Task: estimate the DFT-HSE06 result for H in an interstitial position in GaAs (gallium(III) arsenide) (charge 0, spin 1/2, about C3v symmetry, nucleus: As with 1 H at 1.71 Å and 3 Ga at 2.42 Å, with the most spin) (remark: this charge is never the stable one).
Answer: arsenic-75 quadrupolar coupling constant C_Q 67.5 MHz, η_EFG 0.00, spin-up minus spin-down electron count in the atom's Voronoi cell 0.347 electrons, PAW-sphere s spin population of the atom 0.013 electrons, p contribution to the site's PAW-sphere spin magnetisation 0.196 electrons and N_d↑ − N_d↓ in the atom's PAW sphere 0.001 electrons